HfH2S in R3m
functional: DFT (r2SCAN)
specific isochoric heat capacity cv at T = 298 K: 0.252 J/(g K)

rock-salt ZnO
functional: DFT (r2SCAN)
specific isochoric heat capacity cv at T = 298 K: 0.523 J/(g K)

CaMnGe2O6 in C2/c
functional: r²SCAN+U
specific isochoric heat capacity cv at T = 298 K: 0.559 J/(g K)

InCrF4 in C2/c
functional: r²SCAN+U
specific isochoric heat capacity cv at T = 298 K: 0.525 J/(g K)

TlGeI3 in Pnma
functional: r²SCAN+rVV10
specific isochoric heat capacity cv at T = 298 K: 0.187 J/(g K)

Ag2TiSnS4 in Pmn2_1
functional: DFT (r2SCAN)
specific isochoric heat capacity cv at T = 298 K: 0.362 J/(g K)

Hf2ZrN4 in Cmcm
functional: DFT (r2SCAN)
specific isochoric heat capacity cv at T = 298 K: 0.262 J/(g K)

LaAuOS in Cmme
functional: DFT (r2SCAN)
specific isochoric heat capacity cv at T = 298 K: 0.235 J/(g K)